DFT results

HfTi2ZrSi4 [Pmmm], on the lattice of HfTi2VSi4
functional: r2SCAN
mean distance to the nearest neighbour: 2.597 Å
mean distance from the Zr site to its 12 nearest neighbours: 2.777 Å

Ta2TiVB4 [No. 10], keeping the Ta2TiVC4 lattice
functional: PBEsol
mean distance to the nearest neighbour: 2.140 Å
mean distance from the B site to its 6 nearest neighbours: 2.171 Å

ordered AlP0.2As0.8 [No. 160], (0001)-plane biaxial strain: +1%, cell clamped out of plane
functional: PBEsol
mean distance to the nearest neighbour: 2.446 Å
shortest distance from As to its first shell of neighbours: 2.467 Å
longest distance from As to its first shell of neighbours: 2.469 Å

merenskyite (palladium ditelluride), strained +1.12% in shear between [1-100] and [0001]
functional: PBEsol
mean distance to the nearest neighbour: 2.691 Å
shortest distance from Te to its first shell of neighbours: 2.691 Å
longest distance from Te to its first shell of neighbours: 2.700 Å

K2NiF4-type Ba2ZrS4, (001)-plane biaxial strain: +1%, cell clamped out of plane
functional: PBEsol
mean distance to the nearest neighbour: 2.675 Å
shortest distance from Zr to its first shell of neighbours: 2.492 Å
longest distance from Zr to its first shell of neighbours: 2.557 Å

TiSSe, ultrathin sheet, +1.2% in-plane biaxial strain
functional: PBE
mean distance to the nearest neighbour: 2.478 Å
height between the outermost atoms: 2.926 Å
shortest distance from S to its first shell of neighbours: 2.420 Å
longest distance from S to its first shell of neighbours: 2.420 Å

AlCu [No. 2], +2% strain along [001], no Poisson relaxation
functional: r2SCAN
mean distance to the nearest neighbour: 2.467 Å
shortest distance from Al to its first shell of neighbours: 2.410 Å
longest distance from Al to its first shell of neighbours: 3.056 Å

Ge3C [No. 186], (0001)-plane biaxial strain: +2.25%, cell clamped out of plane
functional: PBE
mean distance to the nearest neighbour: 2.167 Å
shortest distance from C to its first shell of neighbours: 2.018 Å
longest distance from C to its first shell of neighbours: 2.238 Å